Relaxed structures from a DFT study of these cases:
- a 2-atom Nb cluster on bare β-Si3N4(0001)
- a single Nb adatom on bare β-Si3N4(0001)
- a 3-atom Nb cluster on bare β-Si3N4(0001)
- a 4-atom Nb cluster on bare β-Si3N4(0001)
- a 5-atom Nb cluster on bare β-Si3N4(0001)
- a 6-atom Nb cluster on bare β-Si3N4(0001)

They can include metastable forms and reference structures, such as a clean host or a free molecule. Learned potentials proposed many of the starting structures, and made any amorphous part.

A slab (H18N60Nb3Si45, net moment 3 μB), relaxed in r2SCAN+rVV10 with the first 60 atoms held:
126
Lattice="13.1581 0 0 -6.5791 11.3953 0 0 0 25.8" pbc="T T F"
H 10.907 0.976 2
H 6.859 1.36 2
H 1.971 1.461 2
H 4.328 4.775 2
H 0.28 5.159 2
H 8.55 5.26 2
H -2.251 8.573 2
H 6.859 8.957 2
H 1.971 9.058 2
H 4.547 1.866 2.36
H -0.658 2.726 2.36
H 9.269 3.005 2.36
H -2.032 5.664 2.36
H 5.922 6.525 2.36
H 2.69 6.803 2.36
H 4.547 9.463 2.36
H -0.657 10.323 2.36
H -3.889 10.601 2.36
N 8.772 0 3.197
Si 10.487 0.212 3.197
Si 7.731 1.379 3.197
Si 1.52 2.207 3.197
N -0.204 2.392 3.197
N 4.609 2.426 3.197
N 8.752 2.779 3.197
N 2.193 3.798 3.197
Si 3.908 4.011 3.197
Si 1.152 5.177 3.197
Si 8.099 6.006 3.197
N -1.97 6.225 3.197
N 6.376 6.19 3.197
N 2.173 6.577 3.197
N -4.386 7.597 3.197
Si -2.672 7.809 3.197
Si 7.731 8.975 3.197
Si 1.52 9.804 3.197
N -0.204 9.989 3.197
N 4.609 10.023 3.197
N -4.406 10.375 3.197
N 4.386 0 4.649
N 10.985 1.02 4.649
N 1.97 1.372 4.649
N 6.782 1.406 4.649
Si 5.059 1.591 4.649
Si -1.152 2.42 4.649
Si 9.251 3.586 4.649
N -2.193 3.798 4.649
N 4.406 4.818 4.649
N 0.203 5.205 4.649
N 8.549 5.171 4.649
Si -1.52 5.39 4.649
Si 5.427 6.218 4.649
Si 2.672 7.384 4.649
N 4.386 7.597 4.649
N -2.173 8.617 4.649
N 1.97 8.969 4.649
N 6.782 9.003 4.649
Si 5.059 9.188 4.649
Si -1.152 10.017 4.649
Si -3.908 11.183 4.649
Si 10.476 0.203 6.094
Si 7.777 1.418 6.081
Si 1.502 2.222 6.088
N -0.223 2.358 6.118
N 4.614 2.448 6.062
N 8.757 2.833 6.119
N 2.188 3.817 6.113
Si 3.898 4.034 6.102
Si 1.152 5.203 6.079
Si 8.06 5.976 6.093
N -1.92 6.205 6.123
N 6.335 6.172 6.123
N 2.145 6.628 6.122
N 8.769 7.568 6.129
Si -2.669 7.761 6.061
Si 7.735 8.963 6.107
Si 1.502 9.802 6.083
N -0.235 9.95 6.116
N 4.614 10.016 6.102
N -4.372 10.358 6.074
N 2.174 11.381 6.105
N 10.804 1.097 7.502
N 2.091 1.396 7.463
N 6.812 1.383 7.497
Si 5.145 1.68 7.474
N -2.273 8.639 7.527
Si -3.874 11.207 7.481
Si -1.174 2.347 7.608
N 4.37 4.787 7.581
N 0.223 5.064 7.55
N 8.604 5.217 7.572
N 4.351 7.631 7.641
N 1.912 9.017 7.611
N 6.812 8.988 7.555
Si 5.082 9.198 7.589
Si -1.172 9.952 7.583
N 4.439 0.033 7.688
Si 9.253 3.562 7.693
N -2.158 3.773 7.709
Si -1.496 5.371 7.663
Si 5.388 6.216 7.656
Si 2.633 7.387 7.671
Si 1.412 5.114 8.762
Si 7.924 6.194 8.799
Si -2.784 7.582 8.772
Si 1.285 10.042 8.81
N -0.121 1.84 8.94
N 4.78 10.259 8.907
N -4.334 10.378 8.905
Si 7.673 1.5 9.038
N 4.656 2.368 8.98
N -1.939 6.247 9.027
N 6.341 6.237 9.036
N 2.172 6.508 9.022
Si 10.418 0.329 9.052
Si 1.629 1.968 9.064
N 8.707 2.765 9.054
Si 3.945 3.942 9.062
Si 7.609 9.11 9.137
N -0.35 10.103 9.078
N 2.17 3.662 9.232
N 8.692 0.02 9.274
N 8.741 7.646 9.271
Nb 12.751 0.034 9.832
Nb 4.884 0.545 9.829
Nb -3.93 11.323 10.563

A slab (H18N60Nb3Si45, net moment 1 μB), relaxed in r2SCAN+rVV10 with the first 60 atoms held:
126
Lattice="13.1581 0 0 -6.5791 11.3953 0 0 0 25.8" pbc="T T F"
H 10.907 0.976 2
H 6.859 1.36 2
H 1.971 1.461 2
H 4.328 4.775 2
H 0.28 5.159 2
H 8.55 5.26 2
H -2.251 8.573 2
H 6.859 8.957 2
H 1.971 9.058 2
H 4.547 1.866 2.36
H -0.658 2.726 2.36
H 9.269 3.005 2.36
H -2.032 5.664 2.36
H 5.922 6.525 2.36
H 2.69 6.803 2.36
H 4.547 9.463 2.36
H -0.657 10.323 2.36
H -3.889 10.601 2.36
N 8.772 0 3.197
Si 10.487 0.212 3.197
Si 7.731 1.379 3.197
Si 1.52 2.207 3.197
N -0.204 2.392 3.197
N 4.609 2.426 3.197
N 8.752 2.779 3.197
N 2.193 3.798 3.197
Si 3.908 4.011 3.197
Si 1.152 5.177 3.197
Si 8.099 6.006 3.197
N -1.97 6.225 3.197
N 6.376 6.19 3.197
N 2.173 6.577 3.197
N -4.386 7.597 3.197
Si -2.672 7.809 3.197
Si 7.731 8.975 3.197
Si 1.52 9.804 3.197
N -0.204 9.989 3.197
N 4.609 10.023 3.197
N -4.406 10.375 3.197
N 4.386 0 4.649
N 10.985 1.02 4.649
N 1.97 1.372 4.649
N 6.782 1.406 4.649
Si 5.059 1.591 4.649
Si -1.152 2.42 4.649
Si 9.251 3.586 4.649
N -2.193 3.798 4.649
N 4.406 4.818 4.649
N 0.203 5.205 4.649
N 8.549 5.171 4.649
Si -1.52 5.39 4.649
Si 5.427 6.218 4.649
Si 2.672 7.384 4.649
N 4.386 7.597 4.649
N -2.173 8.617 4.649
N 1.97 8.969 4.649
N 6.782 9.003 4.649
Si 5.059 9.188 4.649
Si -1.152 10.017 4.649
Si -3.908 11.183 4.649
Si 10.521 0.174 6.109
Si 7.738 1.349 6.056
Si 1.513 2.2 6.115
N -0.223 2.414 6.103
N 4.653 2.406 6.12
N 8.743 2.761 6.054
N 2.207 3.795 6.127
Si 3.94 3.99 6.085
Si 1.19 5.197 6.061
Si 8.052 6.024 6.099
N -1.927 6.213 6.116
N 6.343 6.171 6.11
N 2.163 6.619 6.114
N -4.37 7.605 6.125
Si -2.659 7.797 6.084
Si 7.74 8.999 6.077
Si 1.501 9.788 6.082
N -0.226 9.95 6.115
N 4.659 10.008 6.118
N -4.402 10.402 6.108
N 2.201 11.382 6.133
Si 9.15 3.633 7.449
N 10.938 1.054 7.537
N 6.838 1.373 7.546
N 4.343 4.835 7.544
N 0.242 5.122 7.539
N 8.565 5.208 7.513
N 6.809 8.903 7.535
N 2.062 9.035 7.541
N 1.974 1.393 7.58
Si 5.076 1.565 7.644
Si -1.18 2.413 7.553
Si -1.449 5.414 7.585
Si 2.7 7.405 7.644
N 4.406 7.588 7.625
N -2.168 8.544 7.595
Si -3.908 11.179 7.642
N -2.177 11.367 7.603
N 10.915 3.824 7.708
Si 5.465 6.209 7.683
Si 5.075 9.185 7.663
Si -1.133 9.986 7.661
Si 7.99 1.397 8.774
Si 3.905 3.789 8.801
Si 1.432 5.229 8.768
Si -2.766 7.537 8.828
Si 7.961 8.972 8.774
Si 1.441 9.996 8.79
N -0.205 2.522 8.948
N 8.774 2.836 8.949
N 4.652 2.388 9.042
N 2.157 6.627 9.033
N -0.149 10.027 9.024
N 4.678 10.047 9.034
N -4.378 10.335 9.015
Si 10.712 0.2 9.086
Si 1.485 2.157 9.071
N -1.978 6.098 9.077
N 6.383 6.077 9.054
N 2.23 3.793 9.243
Si 8.007 5.821 9.154
N 8.855 0.038 9.299
N 8.765 7.54 9.276
Nb 10.142 4.2 9.808
Nb -0.78 1.609 10.631
Nb 10.453 2.47 11.468

A slab (H18N60Nb3Si45, net moment 3 μB), relaxed in r2SCAN+rVV10 with the first 60 atoms held:
126
Lattice="13.1581 0 0 -6.5791 11.3953 0 0 0 25.8" pbc="T T F"
H 10.907 0.976 2
H 6.859 1.36 2
H 1.971 1.461 2
H 4.328 4.775 2
H 0.28 5.159 2
H 8.55 5.26 2
H -2.251 8.573 2
H 6.859 8.957 2
H 1.971 9.058 2
H 4.547 1.866 2.36
H -0.658 2.726 2.36
H 9.269 3.005 2.36
H -2.032 5.664 2.36
H 5.922 6.525 2.36
H 2.69 6.803 2.36
H 4.547 9.463 2.36
H -0.657 10.323 2.36
H -3.889 10.601 2.36
N 8.772 0 3.197
Si 10.487 0.212 3.197
Si 7.731 1.379 3.197
Si 1.52 2.207 3.197
N -0.204 2.392 3.197
N 4.609 2.426 3.197
N 8.752 2.779 3.197
N 2.193 3.798 3.197
Si 3.908 4.011 3.197
Si 1.152 5.177 3.197
Si 8.099 6.006 3.197
N -1.97 6.225 3.197
N 6.376 6.19 3.197
N 2.173 6.577 3.197
N -4.386 7.597 3.197
Si -2.672 7.809 3.197
Si 7.731 8.975 3.197
Si 1.52 9.804 3.197
N -0.204 9.989 3.197
N 4.609 10.023 3.197
N -4.406 10.375 3.197
N 4.386 0 4.649
N 10.985 1.02 4.649
N 1.97 1.372 4.649
N 6.782 1.406 4.649
Si 5.059 1.591 4.649
Si -1.152 2.42 4.649
Si 9.251 3.586 4.649
N -2.193 3.798 4.649
N 4.406 4.818 4.649
N 0.203 5.205 4.649
N 8.549 5.171 4.649
Si -1.52 5.39 4.649
Si 5.427 6.218 4.649
Si 2.672 7.384 4.649
N 4.386 7.597 4.649
N -2.173 8.617 4.649
N 1.97 8.969 4.649
N 6.782 9.003 4.649
Si 5.059 9.188 4.649
Si -1.152 10.017 4.649
Si -3.908 11.183 4.649
Si 10.479 0.194 6.067
Si 7.732 1.391 6.113
Si 1.514 2.225 6.07
N -0.215 2.35 6.107
N 4.619 2.411 6.1
N 8.77 2.778 6.084
N 2.204 3.825 6.14
Si 3.936 4.005 6.128
Si 1.17 5.216 6.076
Si 8.07 5.997 6.109
N -1.931 6.204 6.119
N 6.353 6.195 6.088
N 2.172 6.623 6.119
N -4.374 7.583 6.135
Si -2.654 7.776 6.075
Si 7.744 8.98 6.072
Si 1.48 9.793 6.079
N -0.242 9.962 6.119
N 4.652 10.033 6.105
N -4.432 10.408 6.106
N 2.171 11.382 6.133
N 10.857 1.059 7.531
N 2.059 1.454 7.535
Si 9.339 3.584 7.524
N 6.809 8.903 7.54
Si 5.025 1.518 7.562
N 6.78 1.477 7.572
Si -1.144 2.366 7.626
N -2.139 3.784 7.601
N 4.489 4.784 7.605
N 8.519 5.131 7.554
N 0.24 5.151 7.551
Si -1.482 5.382 7.639
Si 5.419 6.3 7.594
Si 2.669 7.419 7.643
N 4.377 7.645 7.593
N -2.239 8.6 7.554
N 1.996 9.028 7.557
Si 5.088 9.219 7.632
Si -1.178 9.98 7.642
Si -3.947 11.197 7.628
N -2.224 11.356 7.593
Nb 6.586 3.822 8.386
Si 1.336 2.37 8.767
Si 1.394 5.233 8.793
Si -2.74 7.568 8.803
Si -5.194 9.048 8.774
Si 1.341 9.981 8.803
Si 3.814 11.374 8.76
N 4.74 2.505 8.913
N 8.646 2.81 8.888
N 6.423 6.053 8.896
N -0.244 2.303 9.037
N -1.989 6.164 9.044
N 2.228 6.581 9.029
N -0.246 10.001 9.035
N 4.665 10.043 9.025
N -4.453 10.446 9.034
Si 7.585 1.425 9.247
Si 3.967 4.04 9.242
Si 8.07 5.958 9.183
N 8.76 0.004 9.267
N 2.165 3.778 9.253
N -4.382 7.628 9.272
Nb 5.962 3.083 10.56
Nb 8.506 3.897 10.62

A slab (H18N60Nb3Si45, net moment 3 μB), relaxed in PBEsol with the first 60 atoms held:
126
Lattice="13.1581 0 0 -6.5791 11.3953 0 0 0 25.8" pbc="T T F"
H 10.907 0.976 2
H 6.859 1.36 2
H 1.971 1.461 2
H 4.328 4.775 2
H 0.28 5.159 2
H 8.55 5.26 2
H -2.251 8.573 2
H 6.859 8.957 2
H 1.971 9.058 2
H 4.547 1.866 2.36
H -0.658 2.726 2.36
H 9.269 3.005 2.36
H -2.032 5.664 2.36
H 5.922 6.525 2.36
H 2.69 6.803 2.36
H 4.547 9.463 2.36
H -0.657 10.323 2.36
H -3.889 10.601 2.36
N 8.772 0 3.197
Si 10.487 0.212 3.197
Si 7.731 1.379 3.197
Si 1.52 2.207 3.197
N -0.204 2.392 3.197
N 4.609 2.426 3.197
N 8.752 2.779 3.197
N 2.193 3.798 3.197
Si 3.908 4.011 3.197
Si 1.152 5.177 3.197
Si 8.099 6.006 3.197
N -1.97 6.225 3.197
N 6.376 6.19 3.197
N 2.173 6.577 3.197
N -4.386 7.597 3.197
Si -2.672 7.809 3.197
Si 7.731 8.975 3.197
Si 1.52 9.804 3.197
N -0.204 9.989 3.197
N 4.609 10.023 3.197
N -4.406 10.375 3.197
N 4.386 0 4.649
N 10.985 1.02 4.649
N 1.97 1.372 4.649
N 6.782 1.406 4.649
Si 5.059 1.591 4.649
Si -1.152 2.42 4.649
Si 9.251 3.586 4.649
N -2.193 3.798 4.649
N 4.406 4.818 4.649
N 0.203 5.205 4.649
N 8.549 5.171 4.649
Si -1.52 5.39 4.649
Si 5.427 6.218 4.649
Si 2.672 7.384 4.649
N 4.386 7.597 4.649
N -2.173 8.617 4.649
N 1.97 8.969 4.649
N 6.782 9.003 4.649
Si 5.059 9.188 4.649
Si -1.152 10.017 4.649
Si -3.908 11.183 4.649
Si 10.475 0.21 6.104
Si 7.775 1.417 6.087
Si 1.505 2.22 6.095
N -0.222 2.359 6.122
N 4.614 2.452 6.069
N 8.758 2.833 6.125
N 2.186 3.82 6.128
Si 3.897 4.039 6.106
Si 1.146 5.204 6.088
Si 8.064 5.966 6.106
N -1.918 6.205 6.131
N 6.336 6.171 6.131
N 2.144 6.629 6.129
N 8.771 7.561 6.146
Si -2.667 7.765 6.07
Si 7.73 8.955 6.114
Si 1.505 9.797 6.093
N -0.234 9.948 6.122
N 4.611 10.019 6.108
N -4.375 10.352 6.077
N 2.173 11.38 6.117
N 10.796 1.112 7.513
N 2.107 1.398 7.47
N 6.812 1.382 7.507
Si 5.143 1.684 7.492
N -2.278 8.651 7.536
Si -3.871 11.198 7.49
Si -1.164 2.35 7.618
N 4.37 4.796 7.586
N 0.213 5.06 7.562
N 8.607 5.204 7.589
N 1.908 9.008 7.627
N 6.804 8.972 7.562
Si 5.077 9.21 7.601
Si -1.164 9.959 7.598
N 4.44 0.035 7.706
Si 9.255 3.54 7.711
N -2.156 3.773 7.731
Si -1.51 5.379 7.677
Si 5.396 6.227 7.667
Si 2.633 7.378 7.683
N 4.35 7.636 7.656
Si 1.416 5.101 8.768
Si 7.924 6.197 8.812
Si -2.798 7.591 8.783
Si 1.288 10.049 8.826
N -0.11 1.819 8.949
N 4.801 10.284 8.925
N -4.346 10.374 8.919
N 4.656 2.377 9.017
N 2.199 6.488 9.048
Si 10.431 0.365 9.086
Si 7.651 1.481 9.069
Si 1.651 1.936 9.089
N 8.723 2.735 9.083
Si 3.928 3.945 9.053
N -1.952 6.248 9.054
N 6.333 6.239 9.069
N -0.354 10.117 9.107
Si 7.582 9.111 9.156
N 8.703 0.019 9.316
N 2.169 3.648 9.265
N 8.728 7.656 9.305
Nb 12.784 0.034 9.838
Nb 4.872 0.542 9.825
Nb -3.935 11.309 10.565

A slab (H18N60Nb3Si45, net moment 3 μB), relaxed in rev-vdW-DF2 with the first 60 atoms held:
126
Lattice="13.1581 0 0 -6.5791 11.3953 0 0 0 25.8" pbc="T T F"
H 10.907 0.976 2
H 6.859 1.36 2
H 1.971 1.461 2
H 4.328 4.775 2
H 0.28 5.159 2
H 8.55 5.26 2
H -2.251 8.573 2
H 6.859 8.957 2
H 1.971 9.058 2
H 4.547 1.866 2.36
H -0.658 2.726 2.36
H 9.269 3.005 2.36
H -2.032 5.664 2.36
H 5.922 6.525 2.36
H 2.69 6.803 2.36
H 4.547 9.463 2.36
H -0.657 10.323 2.36
H -3.889 10.601 2.36
N 8.772 0 3.197
Si 10.487 0.212 3.197
Si 7.731 1.379 3.197
Si 1.52 2.207 3.197
N -0.204 2.392 3.197
N 4.609 2.426 3.197
N 8.752 2.779 3.197
N 2.193 3.798 3.197
Si 3.908 4.011 3.197
Si 1.152 5.177 3.197
Si 8.099 6.006 3.197
N -1.97 6.225 3.197
N 6.376 6.19 3.197
N 2.173 6.577 3.197
N -4.386 7.597 3.197
Si -2.672 7.809 3.197
Si 7.731 8.975 3.197
Si 1.52 9.804 3.197
N -0.204 9.989 3.197
N 4.609 10.023 3.197
N -4.406 10.375 3.197
N 4.386 0 4.649
N 10.985 1.02 4.649
N 1.97 1.372 4.649
N 6.782 1.406 4.649
Si 5.059 1.591 4.649
Si -1.152 2.42 4.649
Si 9.251 3.586 4.649
N -2.193 3.798 4.649
N 4.406 4.818 4.649
N 0.203 5.205 4.649
N 8.549 5.171 4.649
Si -1.52 5.39 4.649
Si 5.427 6.218 4.649
Si 2.672 7.384 4.649
N 4.386 7.597 4.649
N -2.173 8.617 4.649
N 1.97 8.969 4.649
N 6.782 9.003 4.649
Si 5.059 9.188 4.649
Si -1.152 10.017 4.649
Si -3.908 11.183 4.649
Si 10.476 0.21 6.109
Si 7.771 1.419 6.096
Si 1.505 2.217 6.102
N -0.223 2.355 6.129
N 4.613 2.448 6.074
N 8.757 2.834 6.13
N 2.187 3.817 6.128
Si 3.9 4.038 6.113
Si 1.148 5.204 6.093
Si 8.063 5.968 6.11
N -1.917 6.204 6.137
N 6.334 6.171 6.136
N 2.147 6.629 6.136
N 8.769 7.565 6.144
Si -2.668 7.765 6.076
Si 7.729 8.959 6.121
Si 1.503 9.799 6.098
N -0.237 9.951 6.128
N 4.616 10.018 6.114
N -4.373 10.358 6.086
N 2.173 11.382 6.118
N 10.796 1.105 7.527
N 2.099 1.4 7.49
N 6.813 1.386 7.523
Si 5.143 1.684 7.501
N -2.28 8.645 7.549
Si -3.877 11.198 7.508
Si -1.167 2.346 7.628
N 4.369 4.793 7.599
N 0.222 5.063 7.573
N 8.606 5.207 7.597
N 1.911 9.014 7.634
N 6.81 8.98 7.578
Si 5.08 9.211 7.612
Si -1.164 9.953 7.608
N 4.438 0.033 7.722
Si 9.253 3.547 7.719
N -2.156 3.773 7.735
Si -1.501 5.378 7.686
Si 5.395 6.222 7.676
Si 2.631 7.385 7.694
N 4.352 7.636 7.664
Si 1.4 5.118 8.805
Si 7.931 6.178 8.846
Si -2.778 7.593 8.818
Si 1.292 10.03 8.859
N 4.793 10.277 8.943
N -4.349 10.382 8.949
N -0.116 1.824 8.973
N 4.652 2.377 9.025
Si 10.422 0.36 9.104
Si 7.643 1.495 9.1
Si 1.645 1.952 9.11
N 8.721 2.748 9.099
Si 3.94 3.956 9.087
N -1.937 6.242 9.072
N 6.335 6.241 9.08
N 2.189 6.508 9.068
N -0.354 10.1 9.12
Si 7.585 9.103 9.182
N 8.694 0.018 9.324
N 2.169 3.663 9.279
N 8.739 7.645 9.32
Nb 12.772 0.032 9.879
Nb 4.886 0.546 9.862
Nb -3.928 11.317 10.612

A slab (H18N60Nb3Si45, net moment 1 μB), relaxed in PBEsol with the first 60 atoms held:
126
Lattice="13.1581 0 0 -6.5791 11.3953 0 0 0 25.8" pbc="T T F"
H 10.907 0.976 2
H 6.859 1.36 2
H 1.971 1.461 2
H 4.328 4.775 2
H 0.28 5.159 2
H 8.55 5.26 2
H -2.251 8.573 2
H 6.859 8.957 2
H 1.971 9.058 2
H 4.547 1.866 2.36
H -0.658 2.726 2.36
H 9.269 3.005 2.36
H -2.032 5.664 2.36
H 5.922 6.525 2.36
H 2.69 6.803 2.36
H 4.547 9.463 2.36
H -0.657 10.323 2.36
H -3.889 10.601 2.36
N 8.772 0 3.197
Si 10.487 0.212 3.197
Si 7.731 1.379 3.197
Si 1.52 2.207 3.197
N -0.204 2.392 3.197
N 4.609 2.426 3.197
N 8.752 2.779 3.197
N 2.193 3.798 3.197
Si 3.908 4.011 3.197
Si 1.152 5.177 3.197
Si 8.099 6.006 3.197
N -1.97 6.225 3.197
N 6.376 6.19 3.197
N 2.173 6.577 3.197
N -4.386 7.597 3.197
Si -2.672 7.809 3.197
Si 7.731 8.975 3.197
Si 1.52 9.804 3.197
N -0.204 9.989 3.197
N 4.609 10.023 3.197
N -4.406 10.375 3.197
N 4.386 0 4.649
N 10.985 1.02 4.649
N 1.97 1.372 4.649
N 6.782 1.406 4.649
Si 5.059 1.591 4.649
Si -1.152 2.42 4.649
Si 9.251 3.586 4.649
N -2.193 3.798 4.649
N 4.406 4.818 4.649
N 0.203 5.205 4.649
N 8.549 5.171 4.649
Si -1.52 5.39 4.649
Si 5.427 6.218 4.649
Si 2.672 7.384 4.649
N 4.386 7.597 4.649
N -2.173 8.617 4.649
N 1.97 8.969 4.649
N 6.782 9.003 4.649
Si 5.059 9.188 4.649
Si -1.152 10.017 4.649
Si -3.908 11.183 4.649
Si 10.52 0.179 6.116
Si 7.732 1.344 6.066
Si 1.52 2.195 6.128
N -0.219 2.415 6.104
N 4.651 2.406 6.126
N 8.743 2.755 6.056
N 2.208 3.794 6.144
Si 3.941 3.995 6.094
Si 1.186 5.195 6.069
Si 8.056 6.025 6.103
N -1.93 6.215 6.121
N 6.344 6.172 6.116
N 2.164 6.618 6.12
N -4.369 7.609 6.141
Si -2.655 7.805 6.096
Si 7.736 8.998 6.086
Si 1.505 9.782 6.091
N -0.224 9.949 6.121
N 4.66 10.009 6.125
N -4.401 10.4 6.114
N 2.199 11.379 6.151
N 10.934 1.064 7.546
Si 9.149 3.627 7.456
N 0.234 5.117 7.548
N 8.571 5.209 7.521
N 6.801 8.898 7.545
N 2.076 9.027 7.549
N 1.975 1.384 7.597
N 6.832 1.383 7.559
Si -1.173 2.421 7.557
N 4.345 4.842 7.555
Si -1.458 5.42 7.597
N 4.412 7.587 7.644
N -2.153 8.541 7.614
N -2.174 11.362 7.612
Si 5.066 1.569 7.655
N 10.912 3.824 7.718
Si 5.479 6.211 7.699
Si 2.703 7.389 7.656
Si 5.066 9.192 7.676
Si -1.119 9.99 7.674
Si -3.906 11.168 7.653
Si 7.987 1.392 8.794
Si 3.902 3.792 8.818
Si 1.436 5.217 8.775
Si -2.771 7.535 8.849
Si 7.961 8.958 8.786
Si 1.466 10.004 8.799
N -0.199 2.543 8.956
N 8.781 2.841 8.976
N -0.132 10.058 9.043
N -4.36 10.319 9.039
Si 10.721 0.221 9.106
Si 1.499 2.133 9.112
N 4.636 2.374 9.07
N -1.989 6.082 9.108
N 6.389 6.061 9.084
N 2.162 6.623 9.059
N 4.677 10.053 9.06
Si 8.024 5.799 9.172
N 8.875 0.045 9.336
N 2.229 3.785 9.279
N 8.758 7.524 9.315
Nb 10.162 4.178 9.793
Nb -0.744 1.623 10.619
Nb 10.489 2.464 11.46

A slab (H18N60Nb3Si45, net moment 1 μB), relaxed in rev-vdW-DF2 with the first 60 atoms held:
126
Lattice="13.1581 0 0 -6.5791 11.3953 0 0 0 25.8" pbc="T T F"
H 10.907 0.976 2
H 6.859 1.36 2
H 1.971 1.461 2
H 4.328 4.775 2
H 0.28 5.159 2
H 8.55 5.26 2
H -2.251 8.573 2
H 6.859 8.957 2
H 1.971 9.058 2
H 4.547 1.866 2.36
H -0.658 2.726 2.36
H 9.269 3.005 2.36
H -2.032 5.664 2.36
H 5.922 6.525 2.36
H 2.69 6.803 2.36
H 4.547 9.463 2.36
H -0.657 10.323 2.36
H -3.889 10.601 2.36
N 8.772 0 3.197
Si 10.487 0.212 3.197
Si 7.731 1.379 3.197
Si 1.52 2.207 3.197
N -0.204 2.392 3.197
N 4.609 2.426 3.197
N 8.752 2.779 3.197
N 2.193 3.798 3.197
Si 3.908 4.011 3.197
Si 1.152 5.177 3.197
Si 8.099 6.006 3.197
N -1.97 6.225 3.197
N 6.376 6.19 3.197
N 2.173 6.577 3.197
N -4.386 7.597 3.197
Si -2.672 7.809 3.197
Si 7.731 8.975 3.197
Si 1.52 9.804 3.197
N -0.204 9.989 3.197
N 4.609 10.023 3.197
N -4.406 10.375 3.197
N 4.386 0 4.649
N 10.985 1.02 4.649
N 1.97 1.372 4.649
N 6.782 1.406 4.649
Si 5.059 1.591 4.649
Si -1.152 2.42 4.649
Si 9.251 3.586 4.649
N -2.193 3.798 4.649
N 4.406 4.818 4.649
N 0.203 5.205 4.649
N 8.549 5.171 4.649
Si -1.52 5.39 4.649
Si 5.427 6.218 4.649
Si 2.672 7.384 4.649
N 4.386 7.597 4.649
N -2.173 8.617 4.649
N 1.97 8.969 4.649
N 6.782 9.003 4.649
Si 5.059 9.188 4.649
Si -1.152 10.017 4.649
Si -3.908 11.183 4.649
Si 10.524 0.18 6.125
Si 7.733 1.346 6.07
Si 1.517 2.194 6.134
N -0.223 2.415 6.111
N 4.653 2.405 6.132
N 8.743 2.759 6.062
N 2.207 3.794 6.144
Si 3.941 3.994 6.099
Si 1.185 5.196 6.076
Si 8.055 6.024 6.11
N -1.928 6.213 6.127
N 6.342 6.172 6.122
N 2.162 6.62 6.126
N -4.37 7.608 6.141
Si -2.655 7.803 6.101
Si 7.736 9 6.092
Si 1.504 9.784 6.096
N -0.226 9.949 6.128
N 4.662 10.008 6.131
N -4.401 10.404 6.12
N 2.202 11.381 6.15
Si 9.145 3.63 7.466
N 8.561 5.21 7.536
N 10.942 1.053 7.567
N 1.968 1.389 7.612
N 6.837 1.379 7.568
Si -1.174 2.417 7.569
N 4.345 4.837 7.565
N 0.237 5.124 7.561
Si -1.457 5.421 7.609
N 4.407 7.586 7.646
N -2.156 8.538 7.624
N 6.806 8.902 7.558
N 2.066 9.032 7.561
N -2.176 11.365 7.622
Si 5.073 1.57 7.665
N 10.911 3.823 7.731
Si 5.473 6.207 7.706
Si 2.697 7.396 7.665
Si 5.07 9.188 7.684
Si -1.125 9.987 7.685
Si -3.91 11.173 7.664
Si 7.971 1.391 8.826
Si 1.423 5.227 8.811
Si 7.947 8.966 8.82
Si 1.459 9.986 8.836
Si 3.916 3.802 8.85
Si -2.761 7.548 8.883
N -0.206 2.539 8.977
N 8.779 2.837 8.983
Si 10.724 0.209 9.135
Si 1.494 2.135 9.136
N 4.647 2.378 9.085
N -1.988 6.084 9.124
N 6.377 6.066 9.1
N 2.161 6.631 9.076
N 4.674 10.038 9.078
N -0.143 10.052 9.063
N -4.359 10.323 9.055
Si 8.013 5.801 9.197
N 2.233 3.792 9.293
N 8.758 7.528 9.328
N 8.867 0.041 9.353
Nb 10.157 4.165 9.838
Nb -0.734 1.628 10.667
Nb 10.507 2.469 11.559
